DFT results

At the a learned potential, on a structure that it relaxed and DFT didn't level, tetragonal Ir4BeZn2Ga in P4/mmm, tetragonal (partner: Cu(111)) shows a Wad on Cu(111) (MLIP energies and geometry, not DFT-relaxed) of 4.42 J/m^2.

At the a learned potential, on a structure that it relaxed and DFT didn't level, orthorhombic PrNi4Ga in Cmmm, orthorhombic (partner: Cu(111)) shows a Wad on Cu(111) (MLIP energies and geometry, not DFT-relaxed) of 3.33 J/m^2 and a wetting ratio Wad/2γ with Cu(111) (ML potential at its own optimized geometry, not DFT-optimized) of 0.93.